Computed values

Q: What does PBEsol+D3 give for LaAgO2 [P-6m2] (-4.5% biaxial strain in the (0001) plane, other dimensions held)?
A: The total density of states (TDOS) at E_F is 0.058 states/eV per atom.

Task: estimate the r²SCAN+rVV10 result for HfReS2Se2 [P3m1] (cell parameters taken from MoReS2Se2).
Answer: total density of states (TDOS) at E_F 0.815 states/eV per atom

Q: What does DFT-PBEsol give for TiC [P6_3mc]?
A: The total density of states (TDOS) at E_F is 0.135 states/eV per atom.

Task: estimate the LDA (VWN) result for PbRuO3 [Pm-3m] (at 10 GPa).
Answer: total density of states (TDOS) at E_F 0.723 states/eV per atom, spin polarisation of the electronic states near the Fermi level 4.89 % and largest atomic spin magnetic moment 0.549 Bohr magnetons

Q: What does DFT-PBE give for VRe2Sn [Ama2]?
A: The total density of states (TDOS) at E_F is 0.847 states/eV per atom.

Q: What does DFT (r2SCAN) give for PtAu3Bi2Sn2 [P3m1]?
A: The total density of states (TDOS) at E_F is 0.415 states/eV per atom.

Q: What does DFT (r2SCAN) give for YInN2 [P4/mmm] (+2% biaxial strain in (001), no Poisson relaxation)?
A: The total density of states (TDOS) at E_F is 0.010 states/eV per atom, the elastic strain energy is 12.15 meV per atom and the ⟨σ_∥⟩ (tension positive) is 7.011 GPa.

Task: estimate the DFT-PBE result for Mn6IrPt [P-6m2].
Answer: total density of states (TDOS) at E_F 0.781 states/eV per atom, Voigt–Reuss–Hill shear modulus 156.8 GPa, Hill Young's modulus E_H 396.4 GPa, elastic modulus C11 468.5 GPa, elastic modulus C12 193.4 GPa and elastic modulus C13 157.7 GPa